Pt substituting for Sn in NiAs-type SnCu (space group P63/mmc) (1 in 16) was studied in AM05 (remark: doubtful: it includes the strain energy of another functional's geometry), where its energy of substitution equals 0.76 eV.